First-principles data

At the PET-OMAD-S (machine-learned potential) level, Se_P (site 1 of 6) in Al₃In₄P₆Sb [P1] (sublattice concentration 1/12) shows a substitutional energy of -0.3 eV.